Computed values

an As vacancy with added F near the interface of Al2O3 on cation-terminated In0.5Ga0.5As(001), 2.0 Å into the In0.5Ga0.5As from interface 1, the upper cation-terminated (001) face of In0.5Ga0.5As against Al2O3 by HSE06 (remark: one site in one model; a metastable level; its depth differs with its charge; this method missed its lab check) => thermodynamic charge transition level ε(+2/+1) referenced to the In₀.₅Ga₀.₅As valence band maximum 0.39 eV